Crystal; Space group; System; Theory; Remark; Result
Hg₇S₅SeTe; R3m; -; EV93; -; computed band gap 0.0 eV
vanadium chromium phosphide (VCrP); P6̄2m; in the TiCrP lattice; LDA; -; density of states within about 0.2 eV of the Fermi level 1.082 states/eV per atom
K4OBr2; I4/mmm; +2% uniaxial strain along [110]; r2SCAN; -; "energy relative to the unstrained cell 0.785 meV/atom; uniaxial stress, positive in tension 0.442 GPa"
InSeCl₇; P1; -; GW (G0W0 from r2SCAN); -; computed band gap 5.3 eV
tetragonal calcium titanate perovskite; -; -0.75% [110] uniaxial strain; r2SCAN; without LO-TO splitting; highest zone-center phonon frequency 846 cm-1
barium lead oxide (Ba₄PbO₅); I4/m; -; PBEsol; -; formation energy -2.3 eV/atom
Sr₃LaRuZnO₈; Amm2; -1.6% equibiaxial strain in (100); PBEsol; -; volume 13 Å³/atom
CsBe4As3; P4/mmm; -; PBEsol; -; hole mass (harmonic mean over directions) 0.245 m_e
cobalt titanium fluoride (CoTiF₆); Fm3̄m; in the MnTiF₆ lattice; MACE-MPA-0 (machine-learned potential); -; "longitudinal speed of sound in a polycrystal 5.538 km/s; transverse speed of sound in a polycrystal 2.813 km/s; elastic Debye temperature 369.9 K"
titanium niobium chromium nitride (Ti₂Nb₃CrN₆); P3m1; -; MACE-MPA-0 (machine-learned potential); -; "shear modulus (Hill average) 111.3 GPa; Young's modulus (Hill average) 295.0 GPa; elastic constant C11 433.8 GPa; elastic constant C12 191.4 GPa; elastic constant C13 233.4 GPa; elastic constant C33 347.8 GPa"
magnesium manganese oxide (Mg₃MnO₄); Cmmm; -; PBEsol+DMFT; not the ground state; computed band gap 4.4 eV
BaMg2Si2O7; C2/c; +1.5% biaxial strain in the (001) plane; HSE06; -; lowest optical phonon at the zone centre (negative if imaginary) 48.17 cm⁻¹
MgWO₄ (magnesium tungstate); I4₁/a; -; PBEsol; doubtful: the cell is unstable against strain in DFT; "elastic constant C11 144.0 GPa; elastic constant C12 96.01 GPa; elastic constant C13 79.92 GPa; elastic constant C33 137.9 GPa; elastic constant C44 4.45 GPa"
copper zinc arsenide (CuZnAs); P6₃mc; -; revTPSS; doubtful: it includes the strain energy of another functional's geometry; formation energy 0.0 eV/atom
LaCrC2; Amm2; at 8 GPa; PBEsol; -; "mean Fermi velocity 2.017 10⁵ m/s; spin polarisation near the Fermi level -4.06 %; largest spin moment on one atom 1.291 μB; magnetocrystalline anisotropy (positive for an easy axis) -0.026 meV/atom; magnetocrystalline anisotropy per volume (positive for an easy axis) -0.305 MJ/m³; orbital moment of the most magnetic element -0.008 μB"
zirconium molybdenum sulfide (ZrMo₃S₈); Imm2; -; r2SCAN+D3(BJ); -; longest distance from S to its first shell of neighbours 2.572 Å